Computed values

When Mg2HgSe3 (space group Cc) is calculated with HSE12, the theoretical VBM–CBM gap is 2.5 eV.
When FrLuS2 (space group R-3m) is calculated with HSE06 hybrid DFT, the theoretical VBM–CBM gap is 3.0 eV.